## H6InTl (Fm-3m)
SevenNet-0 (machine-learned potential) results
modulus of rigidity (Hill average): 17.24 GPa
VRH-averaged elastic modulus E: 46.51 GPa
Poisson's ratio from the Hill-averaged bulk and shear moduli: 0.348
polycrystalline P-wave velocity: 3.969 km s⁻¹
transverse acoustic velocity vT in polycrystalline form: 1.914 km s⁻¹
Debye temperature from elastic wave velocities: 263.6 K

## MgMo5S8 (F-43m)
MACE-MPA-0 (machine-learned potential) results
wavenumber of the lowest-lying optical phonon at the Brillouin zone centre (negative if imaginary): 64.82 cm-1

## Hf2Mn (C2/m)
r2SCAN meta-GGA results
remark: doubtful: a missing or small moment may come from starting with too little spin, or none
formation energy from the elements: 0.14 eV atom⁻¹

## AgAuK2Se2 (P-6m2)
r²SCAN+D3(BJ)-ATM results
cell volume per atom: 26.6 Å3/atom

## Ta4AlW5 (P4/mmm)
PET-OMat-S (machine-learned potential) results
formation energy from the elements: -0.03 eV atom⁻¹

## B2GaLuO6 (R-3)
MVS results
hole effective mass (harmonic mean over directions): 1.851 m_0

## AgCu4Ni5Sn2 (Cm)
r2SCAN meta-GGA results
unit-cell parameter a: 14.03 Å
cell length b: 4.302 Å
c-axis lattice parameter: 5.584 Å
density ρ: 9.572 g/cc
mean NN distance: 2.526 Å
β angle of the conventional unit cell: 113.2 °

## Cu3Pt (Pm-3m), +2% biaxial strain in the (110) plane, other dimensions held
PET-MAD-S 1.6 (machine-learned potential) results
E_strain: 11.62 meV atom⁻¹
average in-plane stress (σxx + σyy)/2 (tensile > 0): 6.987 GPa

## calcium zirconium oxide (CaZrO3) (R-3c)
N12 results
remark: without LO-TO splitting
highest-frequency Γ mode without LO–TO splitting: 788 cm-1

## elemental silver (Ag) (R-3m)
HSE06 hybrid DFT results
DOS near EF (about ±0.2 eV): 0.239 states/eV per atom
mean Fermi velocity ⟨vF⟩: 15.54 10⁵ m/s

## Sc2Co9Ga (P4/mmm)
MACE-MPA-0 (machine-learned potential) results
modulus of rigidity (Hill average): 35.84 GPa
VRH-averaged elastic modulus E: 99.69 GPa
elastic stiffness c11: 173.3 GPa
elastic stiffness c12: 130.7 GPa
elastic stiffness c13: 148.9 GPa
elastic stiffness c33: 166.5 GPa

## nitrogen (N) (P63/mmc)
MN15-L results
absorption edge at α = 10 μm⁻¹: 8.872 eV
reflectance at 589 nm: 2.544 %
refractive index at 589 nm: 1.380
589 nm extinction coefficient: 0.000
refractive index at 193 nm: 1.500
193 nm extinction coefficient: 0.000
expt.: N2 (solid): refractive index 1.22 (at 488 nm, 60 K)

## GaInSe2 (P3m1)
HSE06+D3 results
computed direct band gap: 1.353 eV
modulus of rigidity (Hill average): 12.86 GPa
VRH-averaged elastic modulus E: 31.60 GPa
elastic stiffness c11: 72.31 GPa
elastic stiffness c12: 15.44 GPa
elastic stiffness c13: 3.34 GPa

## Co5Cu (Cmmm), +2.25% biaxial strain in the (100) plane
PBEsol+SOC results
DOS near EF (about ±0.2 eV): 1.091 states/eV per atom
max. atomic spin moment ms: 1.724 μ_B
largest magnitude of the atomic orbital moment μL: 0.089 μ_B

## CSiZr2 (P63/mmc), +1% biaxial strain in the (0001) plane, other dimensions held
r2SCAN meta-GGA results
DOS near EF (about ±0.2 eV): 0.375 states/eV per atom
E_strain: 3.590 meV atom⁻¹
average in-plane stress (σxx + σyy)/2 (tensile > 0): 3.412 GPa

## Cr2Se2ClI (Pmm2)
LDA+U results
max. atomic spin moment ms: 3.078 μ_B

## MgV2O6 (C2/m)
DFT (PBEsol) results
static dielectric constant: 11.6

## FeBr2 (C2/m), on the lattice of MnBr2
rVV10 results
DOS near EF (about ±0.4 eV): 0.876 states/eV per atom
modulus of rigidity (Hill average): 9.58 GPa
VRH-averaged elastic modulus E: 24.33 GPa
max. atomic spin moment ms: 3.496 μ_B
Poisson's ratio from the Hill-averaged bulk and shear moduli: 0.269
expt.: unstrained FeBr2 (CdI2 type, P-3m1): ordered moment 4.4 μB (for Fe, extrapolated to 0 K)

## 1T-tantalum ditelluride (P-3m1)
DFT-LDA results
elastic stiffness c13: 29.69 GPa
elastic stiffness c33: 67.80 GPa
elastic stiffness c44: 28.74 GPa
Poisson's ratio from the Hill-averaged bulk and shear moduli: 0.239

## AuSn4Sb (R-3m)
r2SCAN meta-GGA results
DOS near EF (about ±0.2 eV): 0.418 states/eV per atom

## Cr2Ir3Pt3 (Fmmm)
optPBE-vdW results
computed energy band gap: 0.00 eV

## CaWO4 (P2/c)
r²SCAN0 results
computed energy band gap: 6.02 eV

## nickel perrhenate (NiRe2O8) (P-3), spins up-up-down
DFT-LDA results
max. atomic spin moment ms: 1.540 μ_B
total energy relative to the ferromagnetically initialised calculation: 0.072 meV per Ni atom

## Ge4IrPt3 (C2/m)
AM05 results
DOS near EF (about ±0.2 eV): 0.333 states/eV per atom